{"compound": "MgCu5In2", "space_group": "P4/mmm", "method": "r2SCAN", "copper 3d occupation number per atom": 9.8, "DOS-weighted average of E − EF over occupied Cu 3d states [eV]": -3.31, "indium 5s occupation number per atom": 1.4, "DOS-weighted average of E − EF over occupied In 5s states [eV]": -6.53, "indium 5p occupation number per atom": 3.1, "DOS-weighted average of E − EF over occupied In 5p states [eV]": -3.47}
{"compound": "SrBi2O4", "space_group": "C2/m", "method": "r²SCAN+rVV10", "bismuth 6s occupation number per atom": 1.6, "occupied Bi 6s band center relative to the valence band maximum [eV]": -8.15, "bismuth 6p occupation number per atom": 1.6, "occupied Bi 6p band center relative to the valence band maximum [eV]": -2.93, "oxygen 2p occupation number per atom": 5.1, "occupied O 2p band center relative to the valence band maximum [eV]": -1.81}
{"compound": "Mn2O(BO3)", "space_group": "P21/c", "method": "r²SCAN+U", "manganese 3d occupation number per atom": 5.0, "occupied Mn 3d band center relative to the valence band maximum [eV]": -3.19, "boron 2p occupation number per atom": 1.0, "occupied B 2p band center relative to the valence band maximum [eV]": -6.03, "oxygen 2p occupation number per atom": 5.1, "occupied O 2p band center relative to the valence band maximum [eV]": -4.35}
{"compound": "Gd3NiPdAgIn3", "space_group": "P-6", "method": "r2SCAN", "gadolinium 5d occupation number per atom": 2.1, "DOS-weighted average of E − EF over occupied Gd 5d states [eV]": -2.25, "gadolinium 4f occupation number per atom": 7.0, "DOS-weighted average of E − EF over occupied Gd 4f states [eV]": -5.55, "nickel 3d occupation number per atom": 8.9, "DOS-weighted average of E − EF over occupied Ni 3d states [eV]": -1.58}